Formula & Method & Remark & Transition-state F–Si bond length for the bond being broken [Å] & ν$_{imag}$ of the transition state (magnitude, slab frozen) [1/cm] & net Bader charge on the adsorbate in the activated complex [e] & E$_{ZPE}$(TS) − E$_{ZPE}$(IS) [eV] \\
\hline
splitting of adsorbed SiCl$_2$F$_2$ into adsorbed SiCl$_2$F and one fluorine adatom on the silicon-terminated (210) face of HfSi (axis lengths b < c < a) & rev-vdW-DF2 & DFT didn't follow the whole path & 1.67 & 107 & -0.31 & -0.03 \\